Calculated properties

formula	space group	system	method	remark	result	measured
cubic IrReSi2	#225	H interstitial	r²SCAN	-	relaxation volume of one H interstitial 4.5 Å³; change in the cell's net magnetic moment due to a single hydrogen interstitial 0.00 Bohr magnetons	-
orthorhombic AlZn2LiO4	#31	-	HSE	-	calculated VBM–CBM gap 4.47 eV	-
orthorhombic zirconium(IV) nitride	-	-	HSE	-	calculated minimum direct band gap 0.64 eV	Zr3N4 (cubic Th3P4 type, I-43d): band gap 1.6 eV (direct; spectroscopy combined with theory, soft X-ray spectroscopy)
tetragonal Au3W8Ti4	#107	-	r²SCAN	the magnetic order is undecided	maximum local magnetic moment 0.67 Bohr magnetons; Js 0.00 T; magnitude of the spin polarisation of the Fermi-level density of states 0.00 %; energy change from FM to the most stable non-FM ordering -1 meV per magnetic atom	-